Simulation summary

Si-I, Feᵢ–Hᵢ, charge +1, Cs symmetry by PBEsol at r2SCAN's lattice -> average distance between the defect H and its 2 neighbouring Si atoms in a supercell of 64 lattice sites sampled at a single k-point 1.686 Å